{"compound": "bare TiN (100) substrate", "system": "surface Ti atom (bonded to H and 5 N; 0.1 Å below the adsorbate-free surface's top heavy atom; one of 2 alike) beside intact adsorbed SiH3(NiPr2), coverage 0.86 per nm²", "method": "RPBE ΔSCF on r²SCAN+rVV10 geometries", "remark": "its lab check passed, but had no case like this; its calibration, in a metal, may not carry over", "core-level Ti 2p3/2 binding energy (from the Fermi level, calibrated to one measured line) [eV]": 454.79}
{"compound": "TiN(001)/a-HfO2/TiN(001) MIM structure with 5.2 added oxygen atoms per nm²", "system": "Ti atom (bonded to 4 N at 2.02 to 2.20 Å and 2 O at 2.07 to 2.23 Å; 2.2 Å from the defect's centre; in the electrode's outer plane) at an N vacancy (in the electrode's outer plane) in a stack", "method": "LAK ΔSCF on r²SCAN geometries", "remark": "atoms' shifts narrowly missed their lab check; one small model of the interface; the stack has a lower, rebuilt form; atoms move off their sites", "core-level Ti 2p3/2 binding energy (from the Fermi level, calibrated to one measured line) [eV]": 455.91, "core-level Ti 2p binding-energy shift (relative to the mean line inside the electrode without the defect) [eV]": 0.98}
{"compound": "pristine (001) facet of C54-type TiSi2", "system": "surface Ti atom (bonded to 8 Si, and to Cl of the adsorbate; level with the adsorbate-free surface's top heavy atom; one of 2 alike) beside intact adsorbed SiCl4, coverage 0.64 per nm²", "method": "r²SCAN ΔSCF on r²SCAN+rVV10 geometries", "remark": "its lab check passed, but had no case like this; the thin slab distorts; the surface is metastable, as it has a lower form; its calibration, in a metal, may not carry over; at best metastable, as a reacted form is lower", "core-level Ti 2p3/2 binding energy (from the Fermi level, calibrated to one measured line) [eV]": 453.81}
{"compound": "clean anatase-TiO2(101) slab", "system": "surface Ti atom (bonded to 5 O, and to N of the adsorbate; 0.4 Å below the adsorbate-free surface's top heavy atom) beside the adsorbed product of the step SiMe3(NMe2) → SiMe3* + NMe2*, coverage 0.86 per nm²", "method": "HSE06 ΔSCF on r²SCAN+rVV10 geometries", "remark": "its lab check passed, but had no case like this; its calibration, in a metal, may not carry over; the product may have lower forms; less sure for a transition metal in a compound", "core-level Ti 2p3/2 binding energy (from the vacuum level of the adsorbate-free surface, calibrated to one measured line) [eV]": 463.07}
{"compound": "pristine Ti(0001)", "system": "surface Ti atom (bonded to 9 Ti; level with the surface's top heavy atom; one of 16 alike)", "method": "r²SCAN ΔSCF on r²SCAN+rVV10 geometries", "remark": "its lab check passed, but had no case like this", "core-level Ti 2p3/2 binding energy (from the Fermi level, calibrated to one measured line) [eV]": 453.67, "core-level Ti 2p3/2 binding-energy shift (relative to the substrate's own line) [eV]": -0.06, "initial-state part of the Ti 2p3/2 shift (relative to the substrate's own line) [eV]": 0.13, "final-state (screening) part of the Ti 2p3/2 shift (relative to the substrate's own line) [eV]": -0.19}